{"formula": "C54 titanium disilicide", "case": "rhodium at the titanium position (Rh_{Ti})", "xc": "PBEsol", "remark": "not checked against measurements", "formation energy change ΔE_form for a -1.5% hydrostatic change in cell volume [meV]": -59, "formation energy change ΔE_form for a +1.5% hydrostatic change in cell volume [meV]": 57, "ΔEf at -2% biaxial strain in the (001) plane [meV]": -185, "ΔEf at +2% biaxial strain in the (001) plane [meV]": 101, "ΔEf at -1% strain under uniaxial stress along [100] [meV]": -49, "ΔEf at +1% strain under uniaxial stress along [100] [meV]": 40}
{"formula": "hcp Ru", "sg": "P63/mmc", "case": "Mo on Ru's site", "xc": "PBEsol", "remark": "this method missed its lab check", "formation energy change ΔE_form for a -1.5% hydrostatic change in cell volume [meV]": 61, "formation energy change ΔE_form for a +1.5% hydrostatic change in cell volume [meV]": -59, "ΔEf at -2% biaxial strain in the (001) plane [meV]": 111, "ΔEf at +2% biaxial strain in the (001) plane [meV]": -100, "ΔEf at -1% strain under uniaxial stress along [100] [meV]": 19, "ΔEf at +1% strain under uniaxial stress along [100] [meV]": -19}
{"formula": "zircon (ZrSiO₄)", "case": "hydrogen–hydrogen defect pair (Hᵢ–Hᵢ), most stable configuration of each charge state", "xc": "HSE06", "remark": "the pair may not be bound; not checked against measurements", "E_f(strained) − E_f(unstrained) for q = -2 at EF = E_VBM, hydrostatic ΔV/V0 = -1.5% [meV]": 139, "E_f(strained) − E_f(unstrained) for q = -2 at EF = E_VBM, hydrostatic ΔV/V0 = +1.5% [meV]": -157, "change in defect formation energy at -2% biaxial strain in the (001) plane for charge state -2, with the Fermi level at the VBM [meV]": 141, "change in defect formation energy at +2% biaxial strain in the (001) plane for charge state -2, with the Fermi level at the VBM [meV]": -254, "ΔE_form (-1% strain, uniaxial stress ∥ [100], q = -2, EF at VBM, most stable orientation) [meV]": 12, "ΔE_form (+1% strain, uniaxial stress ∥ [100], q = -2, EF at VBM, most stable orientation) [meV]": -81}
{"formula": "wurtzite aluminium nitride", "case": "boron at the aluminum position (B_{Al}), most stable configuration of each charge state", "xc": "HSE06", "remark": "not checked against measurements", "E_f(strained) − E_f(unstrained) for q = +1 at EF = E_VBM, hydrostatic ΔV/V0 = -1.5% [meV]": -96, "E_f(strained) − E_f(unstrained) for q = +1 at EF = E_VBM, hydrostatic ΔV/V0 = +1.5% [meV]": 90, "change in defect formation energy at -2% biaxial strain in the (001) plane for charge state +1, with the Fermi level at the VBM [meV]": -349, "change in defect formation energy at +2% biaxial strain in the (001) plane for charge state +1, with the Fermi level at the VBM [meV]": 286, "ΔE_form (-1% strain, uniaxial stress ∥ [100], q = +1, EF at VBM, most stable orientation) [meV]": -111, "ΔE_form (+1% strain, uniaxial stress ∥ [100], q = +1, EF at VBM, most stable orientation) [meV]": 30}
{"formula": "β-trisilicon tetranitride", "sg": "P6₃/m", "case": "mercury at the silicon position (Hg_{Si}), most stable configuration of each charge state", "xc": "HSE06", "remark": "the supercell may bias an open shell's anisotropy; not checked against measurements", "change in defect formation energy at -1.5% volumetric strain under hydrostatic deformation, charge state 0 [meV]": 382, "change in defect formation energy at +1.5% volumetric strain under hydrostatic deformation, charge state 0 [meV]": -381, "formation energy at -2% (001) biaxial strain relative to the unstrained crystal, q = 0 [meV]": 703, "formation energy at +2% (001) biaxial strain relative to the unstrained crystal, q = 0 [meV]": -785, "change in defect formation energy at -1% strain under uniaxial stress along [100] for charge state 0, most favorable orientation [meV]": 10, "change in defect formation energy at +1% strain under uniaxial stress along [100] for charge state 0, most favorable orientation [meV]": -200}
{"formula": "cubic diamond (carbon)", "case": "beryllium at a substitutional site (Be_{C}), most stable configuration of each charge state", "xc": "HSE06", "E_f(strained) − E_f(unstrained) for q = -1 at EF = E_VBM, hydrostatic ΔV/V0 = -1.5% [meV]": 180, "E_f(strained) − E_f(unstrained) for q = -1 at EF = E_VBM, hydrostatic ΔV/V0 = +1.5% [meV]": -181, "strain-induced change in formation energy of the defect in charge state -1 with the Fermi level at the valence band maximum, most favourable orientation, (001) biaxial strain of -2% [meV]": 192, "strain-induced change in formation energy of the defect in charge state -1 with the Fermi level at the valence band maximum, most favourable orientation, (001) biaxial strain of +2% [meV]": -736, "ΔE_form (-1% strain, uniaxial stress ∥ [110], q = -1, EF at VBM, most stable orientation) [meV]": 10, "ΔE_form (+1% strain, uniaxial stress ∥ [110], q = -1, EF at VBM, most stable orientation) [meV]": -195}
{"formula": "4H-carborundum", "sg": "P6₃mc", "case": "boron–oxygen defect pair (B_{Si}–O_{C}), most stable configuration of each charge state", "xc": "HSE06", "remark": "not checked against measurements", "E_f(strained) − E_f(unstrained) for q = +1 at EF = E_VBM, hydrostatic ΔV/V0 = -1.5% [meV]": -144, "E_f(strained) − E_f(unstrained) for q = +1 at EF = E_VBM, hydrostatic ΔV/V0 = +1.5% [meV]": 137, "change in defect formation energy at -2% biaxial strain in the (001) plane for charge state +1, with the Fermi level at the VBM [meV]": -185, "change in defect formation energy at +2% biaxial strain in the (001) plane for charge state +1, with the Fermi level at the VBM [meV]": 270, "ΔE_form (-1% strain, uniaxial stress ∥ [100], q = +1, EF at VBM, most stable orientation) [meV]": -67, "ΔE_form (+1% strain, uniaxial stress ∥ [100], q = +1, EF at VBM, most stable orientation) [meV]": 31}
{"formula": "monoclinic zirconium oxide", "case": "magnesium at the zirconium position (Mg_{Zr}), most stable configuration of each charge state", "xc": "HSE06", "remark": "not checked against measurements", "change in defect formation energy at -1.5% volumetric strain under hydrostatic deformation, charge state 0 [meV]": -3, "change in defect formation energy at +1.5% volumetric strain under hydrostatic deformation, charge state 0 [meV]": 27, "formation energy at -2% (001) biaxial strain relative to the unstrained crystal, q = 0 [meV]": -94, "formation energy at +2% (001) biaxial strain relative to the unstrained crystal, q = 0 [meV]": 11, "strain-induced shift in formation energy for charge state q = 0, uniaxial stress along [100], ε = -1% [meV]": 31, "strain-induced shift in formation energy for charge state q = 0, uniaxial stress along [100], ε = +1% [meV]": -26}
{"formula": "cubic yttrium(III) oxide", "case": "nitrogen–vacancy defect pair (N_{O}–v_{O}), most stable configuration of each charge state", "xc": "HSE06", "remark": "not checked against measurements", "E_f(strained) − E_f(unstrained) for q = +1 at EF = E_VBM, hydrostatic ΔV/V0 = -1.5% [meV]": 56, "E_f(strained) − E_f(unstrained) for q = +1 at EF = E_VBM, hydrostatic ΔV/V0 = +1.5% [meV]": -64, "strain-induced change in formation energy of the defect in charge state +1 with the Fermi level at the valence band maximum, most favourable orientation, (001) biaxial strain of -2% [meV]": -13, "strain-induced change in formation energy of the defect in charge state +1 with the Fermi level at the valence band maximum, most favourable orientation, (001) biaxial strain of +2% [meV]": -93, "ΔE_form (-1% strain, uniaxial stress ∥ [110], q = +1, EF at VBM, most stable orientation) [meV]": -30, "ΔE_form (+1% strain, uniaxial stress ∥ [110], q = +1, EF at VBM, most stable orientation) [meV]": -37}
{"formula": "L12 scandium trialuminide", "sg": "Pm3̄m", "case": "gold at the scandium position (Au_{Sc})", "xc": "PBEsol", "remark": "not checked against measurements", "formation energy change ΔE_form for a -1.5% hydrostatic change in cell volume [meV]": 27, "formation energy change ΔE_form for a +1.5% hydrostatic change in cell volume [meV]": -30, "ΔEf at -2% biaxial strain in the (001) plane, lowest-energy defect orientation [meV]": 6, "ΔEf at +2% biaxial strain in the (001) plane, lowest-energy defect orientation [meV]": -106, "formation energy at -1% strain under [100] uniaxial stress relative to the unstrained crystal, energetically most favourable orientation [meV]": 2, "formation energy at +1% strain under [100] uniaxial stress relative to the unstrained crystal, energetically most favourable orientation [meV]": -29}
{"formula": "corundum (aluminium oxide)", "case": "beryllium at the aluminum position (Be_{Al}), most stable configuration of each charge state", "xc": "HSE06", "remark": "the supercell may bias an open shell's anisotropy; not checked against measurements", "change in defect formation energy at -1.5% volumetric strain under hydrostatic deformation, charge state 0 [meV]": 7, "change in defect formation energy at +1.5% volumetric strain under hydrostatic deformation, charge state 0 [meV]": -15, "formation energy at -2% (001) biaxial strain relative to the unstrained crystal, q = 0 [meV]": -142, "formation energy at +2% (001) biaxial strain relative to the unstrained crystal, q = 0 [meV]": 87, "change in defect formation energy at -1% strain under uniaxial stress along [100] for charge state 0, most favorable orientation [meV]": -31, "change in defect formation energy at +1% strain under uniaxial stress along [100] for charge state 0, most favorable orientation [meV]": 8}
{"formula": "fcc nickel", "case": "indium at a substitutional site (In_{Ni})", "xc": "RPBE", "remark": "this method missed its lab check", "formation energy change ΔE_form for a -1.5% hydrostatic change in cell volume [meV]": 159, "formation energy change ΔE_form for a +1.5% hydrostatic change in cell volume [meV]": -153, "ΔEf at -2% biaxial strain in the (111) plane [meV]": 313, "ΔEf at +2% biaxial strain in the (111) plane [meV]": -282, "ΔEf at -1% strain under uniaxial stress along [100] [meV]": 30, "ΔEf at +1% strain under uniaxial stress along [100] [meV]": -30}
{"formula": "platinum", "sg": "Fm3̄m", "case": "hafnium at a substitutional site (Hf_{Pt})", "xc": "PBEsol", "remark": "this method missed its lab check", "formation energy change ΔE_form for a -1.5% hydrostatic change in cell volume [meV]": 95, "formation energy change ΔE_form for a +1.5% hydrostatic change in cell volume [meV]": -93, "ΔEf at -2% biaxial strain in the (111) plane [meV]": 156, "ΔEf at +2% biaxial strain in the (111) plane [meV]": -38, "ΔEf at -1% strain under uniaxial stress along [100] [meV]": 12, "ΔEf at +1% strain under uniaxial stress along [100] [meV]": -10}
{"formula": "ferroelectric orthorhombic hafnium dioxide", "case": "yttrium at the hafnium position (Y_{Hf}), most stable configuration of each charge state", "xc": "HSE06", "remark": "not checked against measurements", "E_f(strained) − E_f(unstrained) for q = -1 at EF = E_VBM, hydrostatic ΔV/V0 = -1.5% [meV]": 153, "E_f(strained) − E_f(unstrained) for q = -1 at EF = E_VBM, hydrostatic ΔV/V0 = +1.5% [meV]": -143, "change in defect formation energy at -2% biaxial strain in the (001) plane for charge state -1, with the Fermi level at the VBM [meV]": 245, "change in defect formation energy at +2% biaxial strain in the (001) plane for charge state -1, with the Fermi level at the VBM [meV]": -229, "ΔEf (q = -1, EF = E_VBM) at -1% strain under uniaxial stress along [100] [meV]": 16, "ΔEf (q = -1, EF = E_VBM) at +1% strain under uniaxial stress along [100] [meV]": -13}
{"formula": "wurtzite gallium(III) nitride", "case": "fluorine–lithium defect pair (F_{N}–Li_{Ga}), most stable configuration of each charge state", "xc": "HSE06", "remark": "not checked against measurements", "change in defect formation energy at -1.5% volumetric strain under hydrostatic deformation, charge state 0 [meV]": 72, "change in defect formation energy at +1.5% volumetric strain under hydrostatic deformation, charge state 0 [meV]": -81, "formation energy at -2% (001) biaxial strain relative to the unstrained crystal, q = 0 [meV]": 125, "formation energy at +2% (001) biaxial strain relative to the unstrained crystal, q = 0 [meV]": -223, "change in defect formation energy at -1% strain under uniaxial stress along [100] for charge state 0, most favorable orientation [meV]": 25, "change in defect formation energy at +1% strain under uniaxial stress along [100] for charge state 0, most favorable orientation [meV]": -36}
{"formula": "θ-copper dialuminide", "case": "rhodium at the aluminum position (Rh_{Al})", "xc": "PBEsol", "remark": "not checked against measurements", "formation energy change ΔE_form for a -1.5% hydrostatic change in cell volume [meV]": -57, "formation energy change ΔE_form for a +1.5% hydrostatic change in cell volume [meV]": 56, "ΔEf at -2% biaxial strain in the (001) plane [meV]": 23, "ΔEf at +2% biaxial strain in the (001) plane [meV]": -116, "ΔEf at -1% strain under uniaxial stress along [100] [meV]": 3, "ΔEf at +1% strain under uniaxial stress along [100] [meV]": -18}
{"formula": "diamond cubic elemental silicon", "sg": "Fd3̄m", "case": "hafnium at a substitutional site (Hf_{Si}), most stable configuration of each charge state", "xc": "HSE06", "change in defect formation energy at -1.5% volumetric strain under hydrostatic deformation, charge state 0 [meV]": 141, "change in defect formation energy at +1.5% volumetric strain under hydrostatic deformation, charge state 0 [meV]": -139, "formation energy at -2% (001) biaxial strain relative to the unstrained crystal, q = 0 [meV]": 202, "formation energy at +2% (001) biaxial strain relative to the unstrained crystal, q = 0 [meV]": -257, "strain-induced shift in formation energy for charge state q = 0, uniaxial stress along [110], ε = -1% [meV]": 48, "strain-induced shift in formation energy for charge state q = 0, uniaxial stress along [110], ε = +1% [meV]": -61}
{"formula": "CuAu-I ordered As₂GaIn", "sg": "P4̄m2", "case": "missing indium atom (v_{In}), alloy with ordered site occupancies, energetically preferred defect structure taken separately for each charge", "xc": "HSE06", "remark": "not checked against measurements", "E_f(strained) − E_f(unstrained) for q = -2 at EF = E_VBM, hydrostatic ΔV/V0 = -1.5% [meV]": -170, "E_f(strained) − E_f(unstrained) for q = -2 at EF = E_VBM, hydrostatic ΔV/V0 = +1.5% [meV]": 147, "change in defect formation energy at -2% biaxial strain in the (001) plane for charge state -2, with the Fermi level at the VBM [meV]": -557, "change in defect formation energy at -1% strain under uniaxial stress along [100] of the tetragonal cell for charge state -2, most favorable orientation, Fermi level at the VBM [meV]": -248, "change in defect formation energy at +1% strain under uniaxial stress along [100] of the tetragonal cell for charge state -2, most favorable orientation, Fermi level at the VBM [meV]": 4}
{"formula": "hafnium zirconate", "sg": "Pc", "case": "manganese at the hafnium position (Mn_{Hf}), alloy with ordered site occupancies, energetically preferred defect structure taken separately for each charge", "xc": "HSE06", "remark": "the supercell may bias an open shell's anisotropy; not checked against measurements", "E_f(strained) − E_f(unstrained) for q = -2 at EF = E_VBM, hydrostatic ΔV/V0 = -1.5% [meV]": 96, "E_f(strained) − E_f(unstrained) for q = -2 at EF = E_VBM, hydrostatic ΔV/V0 = +1.5% [meV]": -92, "change in defect formation energy at -2% biaxial strain in the (001) plane for charge state -2, with the Fermi level at the VBM [meV]": 82, "change in defect formation energy at +2% biaxial strain in the (001) plane for charge state -2, with the Fermi level at the VBM [meV]": -124, "ΔEf (q = -2, EF = E_VBM) at -1% strain under uniaxial stress along [100] [meV]": -28, "ΔEf (q = -2, EF = E_VBM) at +1% strain under uniaxial stress along [100] [meV]": 20}
{"formula": "fcc iridium", "case": "tin at a substitutional site (Sn_{Ir})", "xc": "PBEsol", "remark": "this method missed its lab check", "formation energy change ΔE_form for a -1.5% hydrostatic change in cell volume [meV]": 173, "formation energy change ΔE_form for a +1.5% hydrostatic change in cell volume [meV]": -172, "ΔEf at -2% biaxial strain in the (111) plane [meV]": 323, "ΔEf at +2% biaxial strain in the (111) plane [meV]": -366, "ΔEf at -1% strain under uniaxial stress along [100] [meV]": 46, "ΔEf at +1% strain under uniaxial stress along [100] [meV]": -54}
{"formula": "β-gallia", "case": "bismuth at the gallium position (Bi_{Ga}), most stable configuration of each charge state", "xc": "HSE06", "remark": "the supercell may bias an open shell's anisotropy; not checked against measurements", "E_f(strained) − E_f(unstrained) for q = +1 at EF = E_VBM, hydrostatic ΔV/V0 = -1.5% [meV]": 234, "E_f(strained) − E_f(unstrained) for q = +1 at EF = E_VBM, hydrostatic ΔV/V0 = +1.5% [meV]": -231, "change in defect formation energy at -2% biaxial strain in the (001) plane for charge state +1, with the Fermi level at the VBM [meV]": 448, "change in defect formation energy at +2% biaxial strain in the (001) plane for charge state +1, with the Fermi level at the VBM [meV]": -362, "ΔEf (q = +1, EF = E_VBM) at -1% strain under uniaxial stress along [100] [meV]": 40, "ΔEf (q = +1, EF = E_VBM) at +1% strain under uniaxial stress along [100] [meV]": -39}
{"formula": "alpha-quartz silicon dioxide", "sg": "P3₂21", "case": "carbon–vacancy defect pair (C_{Si}–v_{O}), most stable configuration of each charge state", "xc": "HSE06", "remark": "depends on the cell's size; not checked against measurements", "E_f(strained) − E_f(unstrained) for q = -2 at EF = E_VBM, hydrostatic ΔV/V0 = -1.5% [meV]": -41, "E_f(strained) − E_f(unstrained) for q = -2 at EF = E_VBM, hydrostatic ΔV/V0 = +1.5% [meV]": 50, "change in defect formation energy at -2% biaxial strain in the (001) plane for charge state -2, with the Fermi level at the VBM [meV]": -40, "change in defect formation energy at +2% biaxial strain in the (001) plane for charge state -2, with the Fermi level at the VBM [meV]": 132, "ΔE_form (-1% strain, uniaxial stress ∥ [100], q = -2, EF at VBM, most stable orientation) [meV]": -59, "ΔE_form (+1% strain, uniaxial stress ∥ [100], q = -2, EF at VBM, most stable orientation) [meV]": -65}
{"formula": "WC-type tantalum mononitride", "case": "sulfur at the nitrogen position (S_{N})", "xc": "PBEsol", "remark": "a doubtful electronic state; not checked against measurements", "formation energy change ΔE_form for a -1.5% hydrostatic change in cell volume [meV]": 294, "formation energy change ΔE_form for a +1.5% hydrostatic change in cell volume [meV]": -286, "ΔEf at -2% biaxial strain in the (001) plane [meV]": 613, "ΔEf at +2% biaxial strain in the (001) plane [meV]": -602, "ΔEf at -1% strain under uniaxial stress along [100] [meV]": 110, "ΔEf at +1% strain under uniaxial stress along [100] [meV]": -103}
{"formula": "zinc-blende GeSi", "case": "silicon interstitial (Siᵢ), alloy with ordered site occupancies, energetically preferred defect structure taken separately for each charge", "xc": "HSE06", "remark": "not checked against measurements", "E_f(strained) − E_f(unstrained) for q = +2 at EF = E_VBM, hydrostatic ΔV/V0 = -1.5% [meV]": 132, "E_f(strained) − E_f(unstrained) for q = +2 at EF = E_VBM, hydrostatic ΔV/V0 = +1.5% [meV]": -127, "strain-induced change in formation energy of the defect in charge state +2 with the Fermi level at the valence band maximum, most favourable orientation, (001) biaxial strain of -2% [meV]": 417, "strain-induced change in formation energy of the defect in charge state +2 with the Fermi level at the valence band maximum, most favourable orientation, (001) biaxial strain of +2% [meV]": 122, "ΔE_form (-1% strain, uniaxial stress ∥ [110], q = +2, EF at VBM, most stable orientation) [meV]": 195, "ΔE_form (+1% strain, uniaxial stress ∥ [110], q = +2, EF at VBM, most stable orientation) [meV]": 28}